First-principles data

BaSrZn4O6 (C2/m) / DFT-HSE06 / calculated band gap 2.86 eV
ilmenite CdSnO3 (R-3), -1% uniaxial strain along [11-20] / DD-RSH-CAM / calculated band gap 4.09 eV; vs experimental value: unstrained CdSnO3 (ilmenite, R-3): band gap = 3.07 eV